r2SCAN+rVV10 predicts that one Cl2 molecule in amorphous organosilicate dielectric (SiCOH) with a CH2 bridge fraction of 0.25 (model composition Si32C16O48H32) (at one cell's lowest site, centred 2.85 Å from the nearest atom of the undisturbed glass, closest contact Cl to H 2.42 Å, at rest) (remark: the glass is a bond-switching model; for the intact gas, which may also react with the glass) has a highest harmonic vibrational wavenumber of the guest in the rigid glass of 500 cm^-1, a 2nd highest harmonic normal-mode frequency of the gas species with the glass network fixed of 110 cm^-1, an ω_harm of the guest (3rd highest mode, fixed host) of 100 cm^-1, a 4th largest harmonic wavenumber of the guest species with the host immobilized of 80 cm^-1, a 5th largest harmonic wavenumber of the guest species with the host immobilized of 50 cm^-1 and a 6th largest harmonic wavenumber of the guest species with the host immobilized of 30 cm^-1.
r2SCAN on r2SCAN+rVV10 geometries predicts that a surface O atom (bonded to H and Si, and to Hf of the adsorbate; level with the adsorbate-free surface's top heavy atom) beside the adsorbed product of the step O-Hf(NEtMe)3* + MeNH2 → O-Hf(NHMe)(NEtMe)2* + HNEtMe (earlier: Hf(NEtMe)4 binds at O-H and loses NEtMe as HNEtMe) on α-cristobalite SiO2(101) with 4.9 single silanols per nm² (coverage 0.61 per nm²) (remark: the product may have lower forms) has a ground-state partial charge on O from Bader analysis of -1.50 e and a Bader charge of O with the core hole (hole charge included) of -0.96 e.
transition-state theory on rev-vdW-DF2//r2SCAN+rVV10 predicts that the reaction Ru(tmm)(CO)3 → C7H5O3Ru* + H* (by C-H scission; Ru(tmm)(CO)3 = tricarbonyl(trimethylenemethane)ruthenium) at a full inhibitor layer of ethanol (bound by EtOH → C2H5O* + ½ H2; 5.9 per nm²), less one molecule per cell, on clean (110) surface of molybdenum (1.54 nm² cell, gas at 10 Pa) (remark: not checked against measurements; a lower path may exist; from a constrained structure, not a true saddle; the inhibitors move aside, over an unknown barrier; the reference layer relaxed to a lower form; the top may be a constrained point on the way into the layer; with estimated vibrations) has an activation energy of the reaction from the adsorbed state, from the local Arrhenius slope at 250 °C of 1.01 eV, a log10 of the first-order rate constant for reaction of the adsorbed species, in s⁻¹, at 250 °C of 4.2, a log10 of the rate constant of the reverse reaction in s⁻¹ at 250 °C of 2.8 and a log10 γ (γ = reaction probability per collision) at 250 °C of -13.0.
PBEsol on HSE06 geometries gives the Si_Ga–N_O center in InGaZnO4 in P2/m (Ga and Zn ordered in rows, charge +1, spin 1/2, on the O site with 2 Ga and 2 Zn at a mean 2.03 Å, about C1 symmetry, nucleus: Si with 3 O at 1.64 to 1.69 Å and 1 N at 1.76 Å, part of the defect, 1.76 Å from the atom with the most spin) a net unpaired spin inside the atomic Voronoi polyhedron of -0.003 electrons.